When the gas-phase reaction Hf(NMe2)3(OH) → Hf(NMe2)3 + OH is calculated with a collision-limit estimate on PBE0-D3(BJ) (remark: not checked against measurements), the log10 of an upper bound on the high-pressure rate constant in s⁻¹ at 200 °C is -42.1, the log10 of an upper bound on the high-pressure rate constant in s⁻¹ at 300 °C is -31.9 and the log10 of an upper bound on the high-pressure rate constant in s⁻¹ at 400 °C is -24.7.
We ran a collision-limit estimate on ωB97M-V//PBE0-D3(BJ) on the gas-phase reaction SnH2(NMe3) → SnH2 + NMe3 (remark: not checked against measurements) and found that its log10 of an upper bound on the high-pressure rate constant in s⁻¹ at 200 °C is 6.2, its log10 of an upper bound on the high-pressure rate constant in s⁻¹ at 300 °C is 8.1 and its log10 of an upper bound on the high-pressure rate constant in s⁻¹ at 400 °C is 9.4.
We ran a collision-limit estimate on ωB97M-V//PBE0-D3(BJ) on the gas-phase reaction MoCl5(AsH3) → MoCl5 + AsH3 (remark: not checked against measurements) and found that its log10 of an upper bound on the high-pressure rate constant in s⁻¹ at 200 °C is 11.9 and its log10 of an upper bound on the high-pressure rate constant in s⁻¹ at 300 °C is 12.7.
We ran a collision-limit estimate on ωB97M(2)//PBE0-D3(BJ) on the gas-phase reaction MoO(OtBu)4 → MoO(OtBu)3 + OtBu (remark: not checked against measurements) and found that its log10 of an upper bound on the high-pressure rate constant in s⁻¹ at 200 °C is -7.5, its log10 of an upper bound on the high-pressure rate constant in s⁻¹ at 300 °C is -2.5 and its log10 of an upper bound on the high-pressure rate constant in s⁻¹ at 400 °C is 1.1.
When the gas-phase reaction Mn(guan)2 → Mn(guan) + guan (guan: N,N'-diisopropyl-2-dimethylamidoguanidinato) is calculated with a collision-limit estimate on r2SCAN-D4//PBE0-D3(BJ) (remark: not checked against measurements), the log10 of an upper bound on the high-pressure rate constant in s⁻¹ at 200 °C is -18.2, the log10 of an upper bound on the high-pressure rate constant in s⁻¹ at 300 °C is -11.2 and the log10 of an upper bound on the high-pressure rate constant in s⁻¹ at 400 °C is -6.3.
When the gas-phase reaction GaH2(OEt) → GaH(OEt) + H is calculated with a collision-limit estimate on ωB97M-V//PBE0-D3(BJ) (remark: not checked against measurements), the log10 of an upper bound on the high-pressure rate constant in s⁻¹ at 200 °C is -19.8, the log10 of an upper bound on the high-pressure rate constant in s⁻¹ at 300 °C is -13.4 and the log10 of an upper bound on the high-pressure rate constant in s⁻¹ at 400 °C is -8.9.
When the gas-phase reaction Si(NMe2)3(iPr-amd) → Si(NMe2)3 + iPr-amd (iPr-amd: N,N'-diisopropylacetamidinato) is calculated with a collision-limit estimate on ωB97M-V//PBE0-D3(BJ) (remark: not checked against measurements), the log10 of an upper bound on the high-pressure rate constant in s⁻¹ at 200 °C is -23.3, the log10 of an upper bound on the high-pressure rate constant in s⁻¹ at 300 °C is -15.3 and the log10 of an upper bound on the high-pressure rate constant in s⁻¹ at 400 °C is -9.7.
We ran a collision-limit estimate on ωB97M(2)//PBE0-D3(BJ) on the gas-phase reaction SiCpCl3 → SiCpCl2 + Cl (remark: not checked against measurements) and found that its log10 of an upper bound on the high-pressure rate constant in s⁻¹ at 200 °C is -34.1, its log10 of an upper bound on the high-pressure rate constant in s⁻¹ at 300 °C is -25.1 and its log10 of an upper bound on the high-pressure rate constant in s⁻¹ at 400 °C is -18.9.
We ran a collision-limit estimate on PBE0-D3(BJ) on the gas-phase reaction AlEt3(thf) → AlEt3 + THF (thf: tetrahydrofuran) (remark: not checked against measurements) and found that its log10 of an upper bound on the high-pressure rate constant in s⁻¹ at 200 °C is 8.7, its log10 of an upper bound on the high-pressure rate constant in s⁻¹ at 300 °C is 10.5 and its log10 of an upper bound on the high-pressure rate constant in s⁻¹ at 400 °C is 11.7.
When the gas-phase reaction GeCl3(NMe2) → GeCl3 + NMe2 is calculated with a collision-limit estimate on ωB97M(2)//PBE0-D3(BJ) (remark: not checked against measurements), the log10 of an upper bound on the high-pressure rate constant in s⁻¹ at 200 °C is -15.0, the log10 of an upper bound on the high-pressure rate constant in s⁻¹ at 300 °C is -8.9 and the log10 of an upper bound on the high-pressure rate constant in s⁻¹ at 400 °C is -4.7.
We ran a collision-limit estimate on CCSD(T)//PBE0-D3(BJ) on the gas-phase reaction P(OEt)3 → P(OEt)2 + OEt (remark: not checked against measurements) and found that its log10 of an upper bound on the high-pressure rate constant in s⁻¹ at 200 °C is -22.5, its log10 of an upper bound on the high-pressure rate constant in s⁻¹ at 300 °C is -14.9 and its log10 of an upper bound on the high-pressure rate constant in s⁻¹ at 400 °C is -9.6.
We ran a collision-limit estimate on CCSD(T)//PBE0-D3(BJ) on the gas-phase reaction InMe2(CF3) → InMe2 + CF3 (remark: not checked against measurements) and found that its log10 of an upper bound on the high-pressure rate constant in s⁻¹ at 200 °C is -12.2, its log10 of an upper bound on the high-pressure rate constant in s⁻¹ at 300 °C is -7.0 and its log10 of an upper bound on the high-pressure rate constant in s⁻¹ at 400 °C is -3.3.
We ran a collision-limit estimate on ωB97M-V//PBE0-D3(BJ) on the gas-phase reaction Sc(vinyl)3 → Sc(vinyl)2 + vinyl (remark: not checked against measurements) and found that its log10 of an upper bound on the high-pressure rate constant in s⁻¹ at 200 °C is -20.1, its log10 of an upper bound on the high-pressure rate constant in s⁻¹ at 300 °C is -13.3 and its log10 of an upper bound on the high-pressure rate constant in s⁻¹ at 400 °C is -8.5.
We ran a collision-limit estimate on ωB97M-V//PBE0-D3(BJ) on the gas-phase reaction WF5(OEt) → WF5 + OEt (remark: not checked against measurements; unsure, as CCSD(T) disagrees) and found that its log10 of an upper bound on the high-pressure rate constant in s⁻¹ at 200 °C is -19.6, its log10 of an upper bound on the high-pressure rate constant in s⁻¹ at 300 °C is -12.6 and its log10 of an upper bound on the high-pressure rate constant in s⁻¹ at 400 °C is -7.7.
We ran a collision-limit estimate on PBE0-D3(BJ) on the gas-phase reaction SF → S + F (remark: not checked against measurements) and found that its log10 of an upper bound on the high-pressure rate constant in s⁻¹ at 200 °C is -23.3, its log10 of an upper bound on the high-pressure rate constant in s⁻¹ at 300 °C is -16.6 and its log10 of an upper bound on the high-pressure rate constant in s⁻¹ at 400 °C is -11.8.
When the gas-phase reaction SnCl3(NHiPr) → SnCl3 + NHiPr is calculated with a collision-limit estimate on ωB97M(2)//PBE0-D3(BJ) (remark: not checked against measurements), the log10 of an upper bound on the high-pressure rate constant in s⁻¹ at 200 °C is -11.9, the log10 of an upper bound on the high-pressure rate constant in s⁻¹ at 300 °C is -6.3 and the log10 of an upper bound on the high-pressure rate constant in s⁻¹ at 400 °C is -2.4.
When the gas-phase reaction Zr(MeCp)2Me(OMe) → Zr(MeCp)2Me + OMe is calculated with a collision-limit estimate on r2SCAN-D4//PBE0-D3(BJ) (remark: not checked against measurements), the log10 of an upper bound on the high-pressure rate constant in s⁻¹ at 200 °C is -25.3, the log10 of an upper bound on the high-pressure rate constant in s⁻¹ at 300 °C is -17.5 and the log10 of an upper bound on the high-pressure rate constant in s⁻¹ at 400 °C is -12.0.
When the gas-phase reaction Zr(GeH3)Cl3 → ZrCl3 + GeH3 is calculated with a collision-limit estimate on r2SCAN-D4//PBE0-D3(BJ) (remark: not checked against measurements), the log10 of an upper bound on the high-pressure rate constant in s⁻¹ at 200 °C is -6.3, the log10 of an upper bound on the high-pressure rate constant in s⁻¹ at 300 °C is -2.1 and the log10 of an upper bound on the high-pressure rate constant in s⁻¹ at 400 °C is 0.9.
When the gas-phase reaction Sc(C5Me5)3 → Sc(C5Me5)2 + C5Me5 is calculated with a collision-limit estimate on ωB97M(2)//PBE0-D3(BJ) (remark: not checked against measurements), the log10 of an upper bound on the high-pressure rate constant in s⁻¹ at 200 °C is 6.2, the log10 of an upper bound on the high-pressure rate constant in s⁻¹ at 300 °C is 9.2 and the log10 of an upper bound on the high-pressure rate constant in s⁻¹ at 400 °C is 11.3.
When the gas-phase reaction [InMe2F]2 → 2 InMe2F is calculated with a collision-limit estimate on ωB97M(2)//PBE0-D3(BJ) (remark: not checked against measurements), the log10 of an upper bound on the high-pressure rate constant in s⁻¹ at 200 °C is -2.6, the log10 of an upper bound on the high-pressure rate constant in s⁻¹ at 300 °C is 1.1 and the log10 of an upper bound on the high-pressure rate constant in s⁻¹ at 400 °C is 3.7.
We ran a collision-limit estimate on CCSD(T)//PBE0-D3(BJ) on the gas-phase reaction Ti(NH2)(NMe2)3 → Ti(NMe2)3 + NH2 (remark: not checked against measurements) and found that its log10 of an upper bound on the high-pressure rate constant in s⁻¹ at 200 °C is -25.1, its log10 of an upper bound on the high-pressure rate constant in s⁻¹ at 300 °C is -17.7 and its log10 of an upper bound on the high-pressure rate constant in s⁻¹ at 400 °C is -12.5.
When the gas-phase reaction AlF3(CO) → AlF3 + CO is calculated with a collision-limit estimate on CCSD(T)//PBE0-D3(BJ) (remark: not checked against measurements), the log10 of an upper bound on the high-pressure rate constant in s⁻¹ at 200 °C is 10.6, the log10 of an upper bound on the high-pressure rate constant in s⁻¹ at 300 °C is 11.7 and the log10 of an upper bound on the high-pressure rate constant in s⁻¹ at 400 °C is 12.4.
We ran a collision-limit estimate on ωB97M(2)//PBE0-D3(BJ) on the gas-phase reaction TiF4(OH2) → TiF4 + H2O (remark: not checked against measurements) and found that its log10 of an upper bound on the high-pressure rate constant in s⁻¹ at 200 °C is 11.0, its log10 of an upper bound on the high-pressure rate constant in s⁻¹ at 300 °C is 11.8 and its log10 of an upper bound on the high-pressure rate constant in s⁻¹ at 400 °C is 12.4.
When the gas-phase reaction SrH2 → SrH + H is calculated with a collision-limit estimate on CCSD(T)//PBE0-D3(BJ) (remark: not checked against measurements), the log10 of an upper bound on the high-pressure rate constant in s⁻¹ at 200 °C is -10.5, the log10 of an upper bound on the high-pressure rate constant in s⁻¹ at 300 °C is -6.0 and the log10 of an upper bound on the high-pressure rate constant in s⁻¹ at 400 °C is -2.8.